Calculated properties

* K₄MnSc₃Te₈ in #166: r²SCAN+rVV10 manganese electric field gradient (Vzz) -0.03 ×10²¹ V/m², scandium electric field gradient (Vzz) 0.36 ×10²¹ V/m², EFG asymmetry (Sc) 0.61, Sc quadrupolar coupling magnitude 1.91 MHz, highest Sc NQR frequency 0.393 MHz